pristine (111) facet of Cu, ordered monolayer of the sulfonic acid C12H26O3S (R-SO3H → RSO3* + ½ H2, R = dodecyl), grafting density 4.55 molecules/nm², 1 per simulation cell | BEEF-vdW on rev-vdW-DF2 geometries (remark: not checked against measurements) | monolayer formation energy per molecule from the uncoated substrate and the vapor (negative values favorable) -1.40 eV | work function of the bare surface 4.98 eV